DFT results

a single Cu adatom at an A step (with a square microfacet), with Ni in every second site of its edge, of Cu(111)
functional: transition-state theory on PBEsol with r2SCAN+rVV10's prefactor
remark: the same calculation in r2SCAN+rVV10 missed its lab check on barriers; the added element's arrangement is assumed
ledge-diffusion hop rate per path along the step bottom at 25 °C: 270000 s⁻¹
ledge-diffusion hop rate per path along the step bottom at 100 °C: 7.5e+06 s⁻¹
ledge-diffusion hop rate per path along the step bottom at 250 °C: 3.3e+08 s⁻¹
ledge-diffusion hop rate per path along the step bottom at 400 °C: 2.7e+09 s⁻¹

single Cu adatom at a triangular-microfacet step edge (B step) on the (111) face of Ir
functional: transition-state theory on PBEsol with r2SCAN+rVV10's prefactor
remark: the same calculation in r2SCAN+rVV10 missed its lab check on barriers
ledge-diffusion hop rate per path along the step bottom at 25 °C: 880 s⁻¹
ledge-diffusion hop rate per path along the step bottom at 100 °C: 69000 s⁻¹
ledge-diffusion hop rate per path along the step bottom at 250 °C: 1e+07 s⁻¹
ledge-diffusion hop rate per path along the step bottom at 400 °C: 1.6e+08 s⁻¹